Computed values

| Formula | Symmetry | Case | Method | Remark | Result |
|---|---|---|---|---|---|
| TaCo2B4 | Immm, #71 | - | PBEsol | - | density of states N(E) averaged over approximately E_F ± 0.2 eV 0.284 states/eV per atom; G_VRH 207.7 GPa; VRH-averaged elastic modulus E 511.3 GPa; polycrystalline Poisson's ratio ν (Hill average) 0.231; speed of sound (longitudinal, polycrystalline) 7.782 km s⁻¹; transverse wave speed c_T in a polycrystalline solid 4.604 km s⁻¹ |
| Ti4CrN5 | I4/mmm, #139 | (001) face, 10.4 Å thick layer | HSE06 | not the ground state | density of states N(E) averaged over approximately E_F ± 0.2 eV 0.362 states/eV per atom; spin polarization around the Fermi energy 6.15 %; highest spin moment of any atom 2.565 μ_B |
| ScCu3Ga2 | P6_3/mmc, #194 | (10-10) face, 10.7 Å thick layer | LDA | - | density of states N(E) averaged over approximately E_F ± 0.2 eV 0.486 states/eV per atom |
| Mg2PtAl | P6_3/mmc, #194 | (0001) face, 12.9 Å thick layer | r²SCAN | - | density of states N(E) averaged over approximately E_F ± 0.2 eV 0.288 states/eV per atom |
| NiCu2Al | R3m, #160 | (11-20) face, 6.5 Å thick layer | PBEsol | - | density of states N(E) averaged over approximately E_F ± 0.2 eV 0.611 states/eV per atom |
| YAu2Al2 | I4/mmm | - | r2SCAN+D3(BJ) | - | density of states N(E) averaged over approximately E_F ± 0.2 eV 0.445 states/eV per atom |
| Au2Sn3 | P6_3/mmc, #194 | (0001) face, 19.7 Å thick layer | rev-vdW-DF2 | doubtful | density of states N(E) averaged over approximately E_F ± 0.2 eV 0.419 states/eV per atom |
| MoCuAl4 | P4/mmm, #123 | (101) face, 16.9 Å thick layer | HISS | - | density of states N(E) averaged over approximately E_F ± 0.2 eV 0.432 states/eV per atom |
| Au2Bi3 | P63/mmc | - | r2SCAN+SOC | doubtful | density of states N(E) averaged over approximately E_F ± 0.2 eV 0.437 states/eV per atom |
| YPt2Al | P63/mmc | (10-10) surface, 3.7 Å film | MVS | - | density of states N(E) averaged over approximately E_F ± 0.2 eV 0.563 states/eV per atom |
| Mo3Ag | Cmmm, #65 | - | r2SCAN+rVV10 | - | density of states N(E) averaged over approximately E_F ± 0.2 eV 0.628 states/eV per atom; ⟨v_F⟩ 6.039 10⁵ m/s |
| CoAgCu5 | R3m, #160 | (11-20) face, 6.5 Å thick layer | LDA | doubtful | density of states N(E) averaged over approximately E_F ± 0.2 eV 0.596 states/eV per atom |